Compound & Space group & Functional & Remark & Energy of mixing from SnSiO4 and SnGeO4 in the P2 structure [meV/atom] \\
\hline
Sn3Si2GeO12 & No. 3 & PBE & doubtful: the cell and its end members may not have kept one structure & 3.114 \\